{"compound": "Cu2MgSnSSe3", "space_group": "Cm", "method": "r2SCAN+rVV10", "mh* (harmonic average over directions) [m0]": 0.258}
{"compound": "CoLuH6", "space_group": "R-3m", "method": "WC", "mh* (harmonic average over directions) [m0]": 0.292}
{"compound": "Ga2SSe2", "space_group": "Imm2", "method": "r2SCAN", "mh* (harmonic average over directions) [m0]": 1.121, "shear modulus (VRH average) [GPa]": 22.49, "VRH Young's modulus [GPa]": 55.24, "Hill-averaged Poisson ratio": 0.228, "vL (polycrystal) [km/s]": 3.763}
{"compound": "Al2NP", "space_group": "Cm", "method": "SCAN", "mh* (harmonic average over directions) [m0]": 0.478}
{"compound": "Mo2ZrS8", "space_group": "P-3m1", "method": "rVV10", "mh* (harmonic average over directions) [m0]": 0.699}
{"compound": "LiAuCl2", "space_group": "I-42d", "method": "r2SCAN", "mh* (harmonic average over directions) [m0]": 2.929}
{"compound": "Ga3AlSr2S4Se4", "space_group": "Pm", "method": "r2SCAN", "mh* (harmonic average over directions) [m0]": 0.770, "ω_max(Γ) of the simulation cell [cm^-1]": 448.8, "ΔE_mix vs. Cccm SrGa2S2Se2 and Cccm SrAl2S2Se2 [meV atom⁻¹]": 0.797}
{"compound": "SrBaCs2F6", "space_group": "Fm-3m", "method": "r2SCAN", "remark": "doubtful", "mh* (harmonic average over directions) [m0]": 1.482}
{"compound": "MgHg2BeTe4", "space_group": "I-4", "method": "r2SCAN", "mh* (harmonic average over directions) [m0]": 0.246}
{"compound": "Mg4CaSrP2As2", "space_group": "Cm", "method": "vdW-DF", "mh* (harmonic average over directions) [m0]": 0.307, "ΔE_mix vs. P3m1 CaMg2PAs and P3m1 SrMg2PAs [meV atom⁻¹]": 5.342}
{"compound": "TiLi2MgSe4", "space_group": "I-4", "method": "r2SCAN", "mh* (harmonic average over directions) [m0]": 1.222, "ω_max(Γ) of the simulation cell [cm^-1]": 349.2}
{"compound": "ordered HfS1.5Se0.5", "space_group": "C2/m", "method": "vdW-DF-C09", "mh* (harmonic average over directions) [m0]": 0.308}
{"compound": "InTlCl4Br2", "space_group": "P1", "method": "rVV10", "remark": "doubtful", "mh* (harmonic average over directions) [m0]": 2.461}
{"compound": "Al3ScGeO8", "space_group": "Cm", "method": "r2SCAN", "mh* (harmonic average over directions) [m0]": 5.959, "ω_max(Γ) of the simulation cell [cm^-1]": 893.7}
{"compound": "Cd2SiGeN4", "space_group": "I-4", "method": "TASK", "mh* (harmonic average over directions) [m0]": 1.093}
{"compound": "KScSSe", "space_group": "P3m1", "method": "mBEEF", "remark": "doubtful", "mh* (harmonic average over directions) [m0]": 0.586}
{"compound": "AgCuZnSiS4", "space_group": "I-4", "method": "PBEsol", "mh* (harmonic average over directions) [m0]": 0.455, "shear modulus (VRH average) [GPa]": 28.40, "VRH Young's modulus [GPa]": 76.45, "elastic stiffness coefficient c11 [GPa]": 106.8, "elastic stiffness coefficient c12 [GPa]": 69.68}
{"compound": "Sr4HfPbO8", "space_group": "P2/m", "method": "mBJ", "remark": "doubtful", "mh* (harmonic average over directions) [m0]": 7.833}
{"compound": "CaLi4P2", "space_group": "R-3m", "method": "PBEsol", "mh* (harmonic average over directions) [m0]": 0.405, "shear modulus (VRH average) [GPa]": 40.29, "VRH Young's modulus [GPa]": 93.87, "elastic stiffness coefficient c11 [GPa]": 115.2, "elastic stiffness coefficient c12 [GPa]": 21.90}
{"compound": "SnLi2RbCsSe4", "space_group": "P2", "method": "PBEsol", "mh* (harmonic average over directions) [m0]": 1.143, "shear modulus (VRH average) [GPa]": 8.52, "VRH Young's modulus [GPa]": 21.52, "Hill-averaged Poisson ratio": 0.263, "vL (polycrystal) [km/s]": 2.538}
{"compound": "TiTeHI", "space_group": "R3m", "method": "LDA", "mh* (harmonic average over directions) [m0]": 0.897, "shear modulus (VRH average) [GPa]": 25.18, "VRH Young's modulus [GPa]": 62.86, "elastic stiffness coefficient c11 [GPa]": 141.2, "elastic stiffness coefficient c12 [GPa]": 40.07}
{"compound": "ordered Mg0.125Zn0.875S", "space_group": "P3m1", "method": "PBEsol", "mh* (harmonic average over directions) [m0]": 0.472, "shear modulus (VRH average) [GPa]": 30.83, "VRH Young's modulus [GPa]": 81.39, "elastic stiffness coefficient c11 [GPa]": 118.4, "elastic stiffness coefficient c12 [GPa]": 58.08, "elastic stiffness coefficient c13 [GPa]": 46.66}
{"compound": "Zn2HgCdTe2Se2", "space_group": "P2", "method": "r2SCAN", "mh* (harmonic average over directions) [m0]": 0.166, "ω_max(Γ) of the simulation cell [cm^-1]": 189.2, "ΔE_mix vs. P-42m CdHgZn2Se4 and P-42m CdHgZn2Te4 [meV atom⁻¹]": 17.14}
{"compound": "NaK3Cs2H4Br2", "space_group": "Amm2", "method": "BEEF-vdW", "remark": "doubtful", "mh* (harmonic average over directions) [m0]": 2.801}